Calculated properties

Ti3Rh2Pt2 [C2/m], (001) surface, 18.8 Å film by BLYP (remark: doubtful: it includes the strain energy of another functional's geometry) -> surface energy 1.17 J/m²
MgCd2Hg2Te5 [No. 8], V_Hg^{0} center (site 1 of 2), 30-atom cell, from the pure elements by OFR2 (remark: doubtful: it includes the strain energy of another functional's geometry) -> defect formation energy 2.08 eV
Ag5Cu4 [No. 164] by SevenNet-0 (machine-learned potential) -> energy of formation 0.08 eV per atom
Zr3AlO [No. 63], H_i^{0} center, 30-atom cell, from the pure elements by LDA (remark: doubtful: it includes the strain energy of another functional's geometry) -> defect formation energy -0.99 eV
LaYSeS [No. 160], (11-20) slab, 16.1 Å film by HSE06 (remark: doubtful: it includes the strain energy of another functional's geometry) -> surface energy 1.01 J/m²
Ag2CdSiS3Te [No. 8], (010) slab, 11.8 Å film by TM -> ionization potential 5.74 eV
NpOS [No. 129], V_O^{0} center, 24-atom cell by BEEF-vdW -> density of states within about 0.4 eV of the Fermi level 1.259 states/eV per atom, spin polarisation near the Fermi level 99.94 %, net spin moment of the cell 26 μB, largest spin moment on one atom 3.366 μB
Fe6SiGe2 [P-62m], (10-10) surface, 22.3 Å film by PBEsol -> work function 4.75 eV
PdAu2Sn3 [No. 167] by r²SCAN+SOC -> density of states within about 0.4 eV of the Fermi level 0.353 states/eV per atom
SrAuP [No. 187], Ba_Sr center (site 1 of 2), 1 in 12 by HISS -> density of states within about 0.4 eV of the Fermi level 0.088 states/eV per atom
V5Pd [No. 12], (010) slab, 9.1 Å film by HISS -> work function 3.65 eV
germanium ditelluride, (001) thin film, about 12 Å thick, with Se for the outermost Te by HSE06 -> computed smallest direct gap 0.918 eV
SrLaCo2O5 [P4/mmm] by PBEsol+DMFT -> largest lasting moment of a d shell in the paramagnet 2.927 μB, largest instantaneous moment of a d shell 3.019 μB
Mn3CoSe4 [P-43m] by MACE-MPA-0 (machine-learned potential) (remark: not the ground state) -> shear modulus (Hill average) 6.64 GPa, Young's modulus (Hill average) 17.08 GPa, elastic constant C11 20.02 GPa, elastic constant C12 10.03 GPa, elastic constant C44 8.03 GPa, highest zone-centre vibration of the computed cell 194.7 cm⁻¹
Nb3Al2C [No. 213], Sc_Nb center, 1 in 12 by r²SCAN -> lattice constant a 7.115 Å, mean distance from the doped site to its 2 nearest neighbours 2.261 Å, change in volume per atom 0.983 %
PdNi4, (110) thin film, about 9 Å thick ({100} on the underlying cubic axes), with Pt for the outermost Pd by HISS (remark: doubtful: the run may have ended in a false, metastable or unconverged electronic or spin state) -> density of states within about 0.2 eV of the Fermi level 0.213 states/eV per atom, spin polarisation near the Fermi level 9.86 %, largest spin moment on one atom 1.000 μB
LaRhPdGa2 [P4/nmm], (100) surface, 6.5 Å film by PBEsol -> computed band gap 0.00 eV
calcium, (0001) thin film, about 13 Å thick, with La for the outermost Ca by PBEsol -> density of states within about 0.2 eV of the Fermi level 2.478 states/eV per atom
Sr2AsI, (11-20) thin film, about 9 Å thick (on the ordered crystal's own axes), with N for the outermost As by r²SCAN -> electron affinity 1.34 eV
VIrCoGa [F-43m], Pd substituting for Co, 1 in 8 by PBEsol -> density of states within about 0.4 eV of the Fermi level 0.713 states/eV per atom, spin polarisation near the Fermi level 44.43 %, net spin moment of the cell 16.62 μB, largest spin moment on one atom 1.395 μB
MgCdHgS3 [No. 44], (010) slab, 6.2 Å film by r²SCAN+rVV10+SOC -> ionization potential 5.91 eV
Sr2LaTe3, (11-20) thin film, about 9 Å thick ({110} on the underlying cubic axes) by r²SCAN -> work function 2.71 eV
NiC4N2H8O4 [No. 12], Cl_O center, 1 in 8 by vdW-DF -> net spin moment of the cell 5 μB, largest spin moment on one atom 1.568 μB
Ti5TaCo4 [No. 123], (110) slab, 4.2 Å film by EAM (force field) -> surface energy 1.70 J/m²
Na2LiPSe4 [No. 82], (100) slab, 7.1 Å film by AM05 -> computed smallest direct gap 2.120 eV
Ta2VO6 [No. 162] by HSE12s -> computed band gap 2.39 eV
Mg8Pt2Bi3 [No. 65], V_Bi^{0} center (11-fold site), 26-atom cell by r²SCAN -> density of states within about 0.4 eV of the Fermi level 0.315 states/eV per atom
GaAl3P3As [P3m1], (11-20) surface, 3.9 Å film by TM -> ionization potential 5.90 eV
LaAgGa2Al [I-4m2], (100) surface, 4.3 Å film by r²SCAN -> density of states within about 0.2 eV of the Fermi level 0.492 states/eV per atom
HfTiInN [No. 164] by PET-MAD-S 1.6 (machine-learned potential) -> lowest optical phonon at the zone centre (negative if imaginary) 58.83 cm⁻¹
V7Rh [No. 229], Pt_Rh center, 1 in 4 by WC -> density of states within about 0.4 eV of the Fermi level 1.233 states/eV per atom
ordered Hf0.5Ti0.5Al2 [No. 216], Zn_Al center, 1 in 32 by r²SCAN -> substitution energy -0.12 eV